DFT results

Task: estimate the r2SCAN meta-GGA result for La2NiPdCu (P21/m).
Answer: formation energy -0.4 eV/atom